[r²SCAN+rVV10] unsupported 4-cation-layer (111) slab cleaved from ferroelectric o-HfO2 (Pca21), c as the polar axis, uptake of 4 H2O per surface plus transfer of 1 H⁺ from the positive to the negative surface, cell area 45 Å² (remark: not checked against measurements; the lowest empty level may be a vacuum state; some molecules are loosely bound and turn easily; sensitive to the arrangement of H; the k-mesh can miss a band edge): P+ surface electron affinity = 1.43 eV, electron affinity χ of the negatively poled surface = 0.49 eV, calculated band gap Eg (counting any surface states) = 4.73 eV
[RPBE//r²SCAN+rVV10] bare MgO(100), etch step *OH + *OH → *O + H2O(g) (H2O forming from OH and a neighbouring OH; once the site has reacted with 2 HF), 1.41 nm² cell (remark: not checked against measurements; a higher saddle may lie on the way; the initial surface may have a lower form; the saddle covers only a later part of the step; the saddle covers only part of the step): Ea,rev (from adsorbed products) = 0.80 eV
[PBEsol ΔSCF on r²SCAN geometries] amorphous Al2O3 between W(110) electrodes with 6.2 more O per nm², W atom (bonded to 2 O at 2.03 to 2.17 Å and 8 W at 2.62 to 3.20 Å; 4.6 Å from the defect's centre; in the electrode's outer plane) at Cl on O's site (1.8 Å into the amorphous Al2O3 from the electrode's outer plane) in a stack (remark: atoms' shifts narrowly missed their lab check; one small model of the interface; the stack has a lower, rebuilt form; includes a wider rearrangement of the stack; atoms move off their sites): W 4f7/2 binding energy relative to the Fermi level, calibrated to one measured line = 31.19 eV, shift in the tungsten 4f binding energy from its average in the interior of the electrode in the structure without the defect = 0.03 eV, W 4f binding energy shift due to initial-state effects, relative to the line averaged over the electrode interior before the defect is introduced = 0.09 eV, screening contribution to the W 4f binding-energy shift, referenced to the average inside the electrode of the defect-free stack = -0.06 eV
[r²SCAN+rVV10] CH2-bridged OSG (SiCOH) with CH2 at 25% of the bridging sites (modeled as Si32C16O48H32), one CO2 molecule (remark: not checked against measurements; the glass is a bond-switching model; in some cells a lower path may be missing): permeation energy barrier ΔE_perm (top of the easiest pathway through the glass, with the free gas as zero), median value for 5 cells = 0.34 eV, gas permeation activation barrier with zero-point vibrational energy (free gas to the highest point on the easiest path through the amorphous matrix, median for 5 cells) = 0.37 eV, migration barrier from the lowest-energy site to the highest saddle point on the most favorable path through the glass, median across 5 simulation cells = 0.78 eV, median ZPE-corrected diffusion barrier over 5 cells, from the most stable site to the highest point of the easiest path through the amorphous network = 0.79 eV
[r²SCAN on r²SCAN+rVV10 geometries] hydroxyl-terminated α-Al2O3(0001) at a bridging OH coverage of 15.3 nm⁻², Cl atom (in Cl2HHfO; bonded to Hf; accepting an H bond from O; Cl-Hf 2.43 Å) of the adsorbed product of the step O-HfCl3* + H2O → O-HfCl2(OH)* + HCl (earlier: HfCl4 binds at O-H and loses Cl as HCl), surface coverage 0.73 nm⁻² (remark: the product may have lower forms): Bader charge on Cl in the ground state = -0.70 e, Bader charge on core-ionised Cl, counting the hole's positive charge = 0.07 e, change in adsorbate Bader electron population from the ground state to the core-hole state (overestimates electron transfer) = 0.17
[r²SCAN ΔSCF on r²SCAN+rVV10 geometries] clean Rh(111), C atom (in CH3Ga; bonded to 3 H and Ga) of reacted GaMe3 (split into CH3Ga (on Rh) and 2 × CH3 (on Rh)), surface coverage 1.01 nm⁻² (remark: its lab check passed, but had no case like this; other products may be lower): C 1s binding energy (referenced to the Fermi level, calibrated to one measured line) = 283.76 eV
[rev-vdW-DF2] layer of H adatoms on C54-TiSi2(131) with Si/Ti termination (lattice constants a < b < c), supercell area of 1.11 nm² (remark: the surface itself rearranges): work function at a coverage of 21.7 per nm² = 4.45 eV, mean net charge per adsorbate from Bader analysis, coverage 21.7 per nm² = -0.58 e, work function at a coverage of 23.5 per nm² = 4.55 eV, mean net charge per adsorbate from Bader analysis, coverage 23.5 per nm² = -0.58 e
[r²SCAN-D4//ωB97X-D3(BJ)] gas-phase dissociative electron attachment e⁻ + Ni(CO)2(NCMe) → Ni(CO)2⁻ + MeCN, NCMe: acetonitrile (remark: not checked against measurements; the double hybrid and the other functionals disagree): 0 K thermochemical limit for the reaction = 0.46 eV
[DD-RSH-CAM] alpha-quartz O2Si, substitutional Nb impurity at the Si site: dNN(Nb–O) at q = -3 = 1.89 Å, off-centre displacement of the Nb atom at charge -3 = 0.78 Å
[HSE06 (relaxed in HSE06) + transition-state theory with r²SCAN prefactors] single hydrogen atom at an oxygen vacancy site in amorphous In-Ga-Zn oxide, cation ratio In:Ga:Zn = 4:1:1, average over sites (remark: a learned potential made the glass; not checked against measurements; in r2SCAN it would probably ionise first at some sites): log10 hopping rate [s⁻¹], metal-bound H to OH, lowest-Ea hop, charge state +1, 100 °C = -2.1, log10 hopping rate [s⁻¹], metal-bound H to OH, lowest-Ea hop, charge state +1, 250 °C = 2.2, log10 hopping rate [s⁻¹], metal-bound H to OH, lowest-Ea hop, charge state +1, 400 °C = 4.7
[scalar-relativistic Hartree-Fock] an isolated pair of neutral Mo and Pt atoms, lowest electronic state found, spin-unrestricted (remark: unlike r2SCAN's): 2M_S at R = 0.45 Å = 4, 2M_S at R = 0.6 Å = 6, 2M_S at R = 0.7 Å = 6
[rev-vdW-DF2] Mo(CH2CHCH2)(CO) adsorbed on the Mo (111) facet (remark: this method missed its lab check): formation energy relative to Mo(s), CH4(g), H2O(g) and H2(g) = 2.36 eV
[PBEsol] Si2Ta (P6222, no. 180), random distribution of Si on the Ta sublattice, concentration 37% on the tantalum sublattice, 12.2 per 100 sites overall (remark: the lattice partly rebuilt itself on relaxing): RMS atomic displacement from lattice sites = 0.45 Å, largest principal strain against the perfect crystal at equal volume (in any cell, uncertain by up to 2 points) = 1.0 %
[RPBE//rev-vdW-DF2] elementary step AlH(CH3)2F* + * → AlH(CH3)F* + CH3* on Al-terminated RuAl(100) (remark: an earlier saddle may be higher): activation energy from the adsorbed reactant = 0.51 eV
[r²SCAN+rVV10] Cr(CO)6 on an otherwise clean W(110) surface, molecularly adsorbed at 0.88 per nm² (remark: at best metastable, as a reacted form is lower in r2SCAN+rVV10): shortest adsorbate–surface Cr–W distance = 2.74 Å, shortest adsorbate–surface C–W distance = 2.13 Å, shortest adsorbate–surface O–W distance = 2.11 Å, largest adsorption-induced change in C-O bond length = 0.232 Å, largest adsorption-induced change in Cr-C bond length = 0.133 Å
[B3LYP-D4/C-PCM] aqueous Ge-O scission with H3PO4 as the etching species (GeH2(SiH3)-OH cluster for SiGe), 3 extra explicit H2O, [etchant] = 1 M, associative pathway (remark: this method missed its lab check): free energy rise between the two structures that determine the ωB97M-V barrier (25 °C) = 46.2 kJ/mol